We ran GFN1-xTB (tight binding) on Ga₆ZnSiN₈ (Pm) and found that its incompressibility is 95 GPa.
We ran HSE06@PBE on Li₃NaH₄ (Pmmm) (under biaxial strain of -0.75% in the (100) plane) and found that its theoretical E_gap is 4.40 eV.
When Sn₈AuSb (C222) is calculated with r2SCAN meta-GGA, the atomic volume is 27.6 Å3/atom.
When strontium sulfide (Fm-3m) (in the SrSe lattice) is calculated with r2SCAN+D3(BJ), the theoretical E_gap is 3.06 eV. Experiment gives unstrained SrS (Fm-3m) a band gap of 4.1 eV (298 K).